DFT results

Task: estimate the HSE result for an O vacancy holding one H (charge 0; as H on metal; the missing O was bonded to 1 In and 3 Zn; nearest metals Zn at 1.8 Å, Zn at 1.9 Å, In at 2.1 Å, Zn at 2.3 Å and Zn at 3.4 Å) in a-InGaZnO4 (low density, 4.75 g/cc) (remark: not checked against measurements; a learned potential made the glass; a separate and much higher structure than the next lower charge's).
Answer: energy relative to the mean of the two neighbouring charge states (positive if this form is never stable) 1.73 eV